DFT results

Crystal; Theory; Al-N bond length within the adsorbate [Å]; C-N bond length within the adsorbate [Å]
Al(N(CH3)2)(EtCp) adsorbed on Al/Ir-terminated IrAl(110); rev-vdW-DF2; 1.81; 1.45